Calculated properties

crystal	symmetry	case	theory	remark	result
third transition state in the aqueous cleavage of the Si-C bond of SiF3-CH(SiH3)2 (a cluster model of SiC or SiCO) by HF2⁻	-	3 further explicit waters, etchant at 1 mol/L, associative path; at this point: Si-C breaks and 3 H transfers	ωB97M-V/SMD//B3LYP-D4	-	Si-C Wiberg bond order (bond to the leaving group) 0.24; intrinsic atomic orbital charge on the central Si 2.01 e; intrinsic atomic orbital charge on the leaving C -1.33 e
gaseous HfCl3(NHMe)	-	name: trichloro(methylamido)hafnium	ωB97M-V//ωB97X-D3(BJ)	not checked against measurements	vertical ionization energy 9.67 eV; adiabatic ionization energy 9.05 eV; vertical electron affinity 0.03 eV; adiabatic electron affinity 0.64 eV; anion vertical detachment energy 2.05 eV
hexagonal boron nitride	-	point defect H$_\text{i}$, at the measured lattice, charge -1	DFT (r2SCAN)	such values missed their lab check, which had only other elements	initial-state B 1s binding-energy shift from the perfect crystal (one atom 1.2 Å from the defect's centre) -2.62 eV; initial-state B 1s binding-energy shift from the perfect crystal (mean over 3 atoms 2.5 Å from the defect's centre) -0.60 eV; initial-state B 1s binding-energy shift from the perfect crystal (mean over 6 atoms 3.0 Å from the defect's centre) -1.28 eV
gaseous GaMe2(nPr)	-	name: dimethyl(propyl)gallium	CCSD(T)//ωB97X-D3(BJ)	not checked against measurements	adiabatic ionization energy 8.17 eV
SiCl$_2$F$_2$/TiSi$_2$(021) adsorption system (C49 phase, Si outermost layer, axes ordered a < c < b)	-	-	detailed balance with unit sticking on r²SCAN+rVV10//rev-vdW-DF2	the same calculation in rev-vdW-DF2 missed its lab check on binding energies	log10 of the desorption rate constant in s⁻¹ (200 °C) 13.3; log10 of the desorption rate constant in s⁻¹ (300 °C) 13.7; log10 of the desorption rate constant in s⁻¹ (400 °C) 14.0
lanthanum-doped wurtzite GaN (4.17% of cation sites)	-	stress-free, one quasi-random Ga46La2N48 cell, uniform polarization reversal through the layered hexagonal structure	DFT (PBEsol)	not checked against measurements	switching barrier 442.1 meV per formula unit; energy of the reversed state relative to the start, with the dopants left in place 0.0 meV per formula unit; spontaneous polarization (half the charge switched along c) 130.5 μC/cm²
the reaction AlH2Cl* → AlH2* + Cl* on Al-terminated θ-CuAl2(001)	-	-	RPBE//rev-vdW-DF2	-	activation barrier from the adsorbed reactant 0.25 eV; energy of the transition state relative to the gas-phase reactant -1.05 eV
threefold-coordinated Ga atom with one dangling bond and three N neighbours, near the interface between SiO$_2$ and the polar faces of GaN	-	0.7 Å into the GaN from interface 1, the Ga face, (0001), of GaN against SiO2, total charge 0, reaction: among the atoms of Ga• + HF, a step that breaks Ga-O, Ga-F, Ga-O and O-H and forms Ga-F and H-H	LC-ωPBE	one path at one site in one model; an end point may not be fully relaxed; may include a change elsewhere in the stack; not checked against measurements	energy of the final state relative to the neutral dangling bond alone and HF in the gas -0.73 eV; reaction energy from separated reactants to separated products 0.42 eV
unimolecular gas-phase decomposition of Ba(OH)$_2$ to Ba(OH) + OH	-	-	PBE0-D3(BJ)//ωB97X-D3(BJ)	not checked against measurements	bond dissociation energy at 0 K 4.33 eV
gaseous SnI⁻	-	triplet, anion of: tin monoiodide	ωB97X-D3(BJ)	-	Hirshfeld charge on the Sn atom -0.54 e; Hirshfeld charge on the I atom -0.47 e; Hirshfeld spin population on the Sn atom 1.86; Hirshfeld spin population on the I atom 0.14
amorphous In-Ga-Zn oxide (In:Ga:Zn = 1:2:1)	-	O atom (neighbours Ga at 1.89 Å (which has 4 O), Ga at 1.89 Å (4 O), Ga at 1.98 Å (5 O)), defect-free, quenched sample 3	DFT (r2SCAN)	not checked against measurements; a learned potential made the glass	initial-state O 1s binding-energy shift (relative to its element's mean in the defect-free film) 0.33 eV
titanium (Ti)	P6$_3$/mmc	P randomly substituted for Ti, 12.0 per 100 lattice sites	DFT (PBEsol)	the lattice partly rebuilt itself on relaxing; a cell changed shape, which a film might not allow	shortest distance from P to the nearest P 2.81 Å; shortest distance from P to the nearest Ti 2.34 Å; shortest distance from Ti to the nearest Ti 2.43 Å
clean TiN(100)	-	reaction Zr(NMe2)4 → C8H23N4Zr* + H* (by C-H scission, on the surface's metal atoms; Zr(NMe2)4 = tetrakis(dimethylamido)zirconium), 1.16 nm² cell	RPBE//r²SCAN+rVV10	r2SCAN+rVV10 missed its lab check on barriers; crowded by its periodic images	activation barrier (from the adsorbed state) 1.11 eV; transition-state energy (relative to the separated reactants) 1.69 eV
Nb$_7$P$_4$	C2/m	r2SCAN structure, axes b < c < a	r²SCAN + Boltzmann transport with a constant mean free path	this method missed its lab check	apparent carrier density from the size of the mean Hall coefficient at 295 K 2.18 ×10²² cm⁻³; Hall mobility at 295 K per nm of mean free path 1.34 cm²/(V s)
an isolated pair of neutral Ca and Lu atoms	-	lowest electronic state found, spin-unrestricted	scalar-relativistic Hartree-Fock	unlike r2SCAN's	net number of unpaired spins (0.45 Å apart) 3; net number of unpaired spins (0.5 Å apart) 3; net number of unpaired spins (0.8 Å apart) 3; net number of unpaired spins (0.9 Å apart) 3; net number of unpaired spins (1 Å apart) 5; net number of unpaired spins (1.1 Å apart) 3
Y$_3$Al$_5$O$_{12}$ garnet	-	point defect W$_\text{Y}$, in the growth that favours it most, with chemical potentials relative to the elements of 0 eV for W and -5.2 eV for Y	r²SCAN with HSE06 band edges	an unsure finite-size correction; not checked against measurements	formation energy with Fermi level at valence band top (charge +3) -6.03 eV
an isolated pair of neutral Sn and Pb atoms	-	lowest electronic state found, head-on collision, by centre-of-mass energy	scalar-relativistic CCSD(T)	not checked against measurements	distance of closest approach (at 300 eV) 1.040 Å
(111) surface of silicon with every outermost atom terminated by a single hydrogen atom	-	etch step (*Si)SiCl3 + H2O(g) → *SiH + SiCl3(OH)(g) (H2O breaking the last Si-Si back bond), 1.15 nm² cell	HSE06-D3(BJ)//r²SCAN+rVV10 with a CCSD(T) cluster correction	not checked against measurements	adsorption energy before reaction (negative if bound) -0.16 eV; reaction energy (from the separated reactants to the separated products) -0.53 eV; reaction energy (from the separated reactants to the adsorbed products, before desorption) -0.87 eV; desorption energy of the gaseous product 0.35 eV
a-SiO$_2$ with 4.1 OH/nm²	-	reaction O-H* + SiMe3Cl → O-SiMe2Cl* + CH4 (first ligand exchange), 1.45 nm² cell	ωB97M-V//r²SCAN+rVV10 with a CCSD(T) cluster correction	not checked against measurements; one patch of a glass that a learned potential made	adsorption energy before reaction (negative if bound) -0.86 eV; reaction energy (from the separated reactants to the separated products) -1.77 eV; reaction energy (from the separated reactants to the adsorbed products, before desorption) -1.96 eV; desorption energy of the gaseous product 0.19 eV
aluminum on gallium's site with extra fluorine near the interface of amorphous SiO$_2$ on amorphous InGaZnO$_4$, model 2	-	4.1 Å into the amorphous InGaZnO4 from interface 1	DFT (r2SCAN)	one site in one model; includes a wider rearrangement of the stack; not checked against measurements	passivation reaction energy (negative if exothermic) exchanging atoms with F2 molecules (Fermi level at mid-gap of amorphous InGaZnO4) -2.01 eV; passivation reaction energy (negative if exothermic) from HF, releasing 1/2 H2 (Fermi level at mid-gap of amorphous InGaZnO4) 0.81 eV
bixbyite In2O3	Ia-3	Be on In's site, C2-symmetric In site, charge -1, Be relaxed off the site	DFT (r2SCAN)	-	distance from Be to O (the 4th nearest O among the neighbors of Be and of its starting site) 2.91 Å; stretching force constant between Be and O (the 4th nearest O among the neighbors of Be and of its starting site) -1.1 eV/Å²; distance from Be to O (the 5th nearest O among the neighbors of Be and of its starting site) 2.96 Å; stretching force constant between Be and O (the 5th nearest O among the neighbors of Be and of its starting site) -1.0 eV/Å²; distance from Be to O (the 6th nearest O among the neighbors of Be and of its starting site) 3.14 Å; stretching force constant between Be and O (the 6th nearest O among the neighbors of Be and of its starting site) -1.0 eV/Å²
reaction Ni(EtCp)* → Ni* + (EtCp)* on Si-terminated NiSi2(111)	-	-	r²SCAN+rVV10//rev-vdW-DF2	this method puts whole depositions too far uphill	reaction energy (each species adsorbed separately) 0.36 eV
In dangling bond (back-bonded to two P and one O) near the Al$_2$O$_3$/In-terminated InP(001) interface	-	0.5 Å into the InP from interface 1, the upper cation-terminated (001) face of InP against Al2O3, total charge 0, reaction: In• + H2 → In-H + H	RPBE	one path at one site in one model; the released atom ends up bonded, not free; not checked against measurements	energy of the initial state relative to the neutral dangling bond alone and H2 in the gas 0.25 eV; energy of the transition state relative to the neutral dangling bond alone and H2 in the gas 1.52 eV; reaction energy from separated reactants to separated products 2.05 eV
CoSi2	Fm-3m	Ti on Si's site	DFT (r2SCAN)	-	Bader charge of Ti 1.42 e; magnetic moment of Ti 0.0 μB; relaxation volume 5.8 Å³; shortest Ti-Co distance 2.35 Å; shortest Ti-Si distance 2.69 Å
Sc(CH3NC(CH3)NCH2)(Me-amd) adsorbed on Sc/Si-terminated ScSi(010) (axes c < a < b)	-	Me-amd: N,N'-dimethylacetamidinate	rev-vdW-DF2	this method missed its lab check	formation energy (against Sc(s), CH4(g), NH3(g) and H2(g)) 3.53 eV
LaF3(0001)	-	reaction La(en)* + 3 F* → La vacancy + LaF3(en)(g) (en = ethylenediamine) at a top La atom (originally bonded to 9 F), 1.33 nm² cell	ωB97M-V//r²SCAN+rVV10	not checked against measurements	desorption energy of the etch product 6.52 eV
gas-phase dissociation GaH(OEt)⁺ → GaH⁺ + OEt	-	-	ωB97M-V//ωB97X-D3(BJ)	not checked against measurements; a structure keeps a stray imaginary mode	dissociation energy at 0 K 3.76 eV
the gas-phase dissociation GeMe3(dmae) → GeMe2(dmae) + CH3	-	dmae: 2-dimethylaminoethoxo	PBE0-D3(BJ)//ωB97X-D3(BJ)	not checked against measurements	bond dissociation energy at 0 K 3.21 eV
Al(CH$_3$)Cl$_2$* → Al(CH$_3$)Cl* + Cl* on Ru(0001)	-	-	harmonic transition-state theory on RPBE//rev-vdW-DF2	a bond is so stretched that an adsorbate may be little more than its pieces; the path may not begin at the reactant's pose; no saddle, as the path falls straight to the products	log10 of the forward rate constant in s⁻¹ (200 °C) 12.5; log10 of the forward rate constant in s⁻¹ (300 °C) 12.5; log10 of the forward rate constant in s⁻¹ (400 °C) 12.4
fluorinated m-ZrO$_2$($\bar{1}$11), F areal density 18.0 × 10¹⁴ cm⁻²	-	ligand transfer F* + TiCl4 → Cl* + TiFCl3, which hands Cl to a top Zr atom (originally bonded to 5 F and 3 O), 1.33 nm² cell	r²SCAN+rVV10	this method missed its lab check on barriers; a higher saddle may lie on the way; a lower path may exist; the starting site has a lower form; the surface is metastable, as it has a lower form	activation barrier (from the adsorbed state) 0.83 eV; transition-state energy (relative to the separated reactants) -0.16 eV; reverse barrier (from the adsorbed products) 0.32 eV
clean Pt(111) surface	-	one impact of a neutral 6.8 eV Xe atom, incident at 30° from the normal, on a line that passes 0.39 Å from Pt at the top and 0.99 Å from Pt 2.3 Å below the top, slab at 0 K	r²SCAN molecular dynamics	one trajectory, not a mean	kinetic energy of the atoms that stay (at the run's end, after 341 fs) 2.33 eV; gain in potential energy (at the run's end, after 341 fs) 1.81 eV; energy carried off by the damping that stands for the surrounding solid (at the run's end, after 341 fs) 0.74 eV
a-Si$_3$N$_4$ with 4.3 NH$_2$/nm² and 4.3 NH/nm²	-	reaction [C2F3O2]* + Hf(NMe2)4 → NMe2* + [C2F3O2]Hf(NMe2)3 (Hf(NMe2)4 = tetrakis(dimethylamido)hafnium) at a full inhibitor layer of CF3COOH (bound by CF3COOH + NH2* → C2O2F3* + NH3; 3.4 per nm²), less one molecule per cell,, 1.16 nm² cell	ωB97M-V//r²SCAN+rVV10	not checked against measurements; an unconfirmed saddle; its edge-sharing tetrahedra may be unusually reactive; one patch of a glass that a learned potential made; the slab has a lower form	transition-state energy (relative to the separated reactants) 1.20 eV; activation barrier (from the adsorbed state) 2.05 eV